## lanthanum orthoantimonate (LaSbO4) (I41/a, no. 88)
RPA@r²SCAN results
formation energy: -2.53 eV/atom

## In2Ga3NAs4 (R3m, no. 160), (0001) plane strained biaxially by +2%
r2SCAN meta-GGA results
remark: without LO-TO splitting
highest zone-center phonon frequency: 581 cm-1

## Ti3ZnB4 (Pmmm, no. 47)
GGA-PBEsol results
lowest optical phonon at the zone centre (negative if imaginary): 181.2 cm⁻¹
electron-phonon coupling constant λ: 0.140
electrons' mean free path at 300 K: 17.82 nm

## Ca6GeO8 (Fm-3m), on the lattice of Sr6GeO8
r2SCAN meta-GGA results
calculated smallest direct gap: 2.597 eV

## Zr2WTiSi4 (Pm, no. 6)
r2SCAN meta-GGA results
volume: 15.9 Å³/atom

## Cs2Li2SSe (P4mm)
BLYP results
remark: without LO-TO splitting
highest zone-center phonon frequency: 358 cm-1

## Cd3SnS4 (P4/mmm)
GGA-PBEsol results
elastic constant C33: 144.4 GPa
elastic constant C44: 28.42 GPa
Poisson's ratio (Hill average): 0.312
longitudinal speed of sound in a polycrystal: 4.518 km/s
transverse speed of sound in a polycrystal: 2.363 km/s
elastic Debye temperature: 286.8 K

## hcp Ir (P63/mmc), +3.6% biaxial strain in the (11-20) plane
PBEsol+SOC results
density of states within about 0.2 eV of the Fermi level: 1.254 states/eV per atom
mean Fermi velocity: 4.622 10⁵ m/s
energy relative to the unstrained cell: 75.91 meV/atom
mean in-plane stress, positive in tension: 22.56 GPa